Calculated properties

When CaBi₂O₄ [C2/m] is calculated with HSE06, the unit cell dimension a is 11.32 Å, the b-axis lattice constant is 3.510 Å, the c-axis lattice parameter is 6.678 Å, the ρ is 7.071 g/cm3, the mean NN distance is 2.172 Å and the ∠(a, c) of the conventional cell is 112.5 degrees.